DFT results

## clean monoclinic HfO2(-111) surface, surface Hf atom (bonded to 6 O and H, and to C of the adsorbate; 1.5 Å below the adsorbate-free surface's top heavy atom) beside intact adsorbed ZrCp(NMe2)3, adsorption density 0.76 nm⁻²
r²SCAN+rVV10 results
smallest bonded Hf–O distance: 2.06 Å
longest Hf–O bond length: 2.15 Å
hafnium–hydrogen bond length: 2.31 Å
length of the Hf-C bond to the adsorbed species: 2.81 Å